LiOsF6 (space group R-3), (10-10) surface, 4.6 Å film | PBEsol+SOC (remark: doubtful: it includes the strain energy of another functional's geometry) | surface energy γ: 0.15 J/m^2